Simulation summary

r2SCAN+rVV10 shifted to the HSE06 gap gives orthorhombic KMnPuS3 [Cmcm, #63] a RI at 589 nm (along a) of 2.36, an index of refraction along b at a wavelength of 589 nm of 2.11 and a refractive index at 589 nm for light polarized along c of 2.47.
r2SCAN+rVV10 predicts that orthorhombic BaAgSn2S4 [Cmcm, #63] has an average partial charge on silver by Bader partitioning of 0.32 e, an average partial charge on barium by Bader partitioning of 1.48 e, an average partial charge on tin by Bader partitioning of 1.20 e and an average partial charge on sulfur by Bader partitioning of -1.05 e.